Computed values

[SOGGA] orthorhombic Hf2In3Zr (010) (space group Cmmm, No. 65), thickness t = 19.7 Å (remark: doubtful: it includes the strain energy of another functional's geometry): surface energy γ = 1.6 J/m2
[hybrid DFT (HSE06)] tetragonal Mg5Pt3 (100) (space group I4/mcm, No. 140), thickness t = 10.2 Å: theoretical energy band gap = 0.0 eV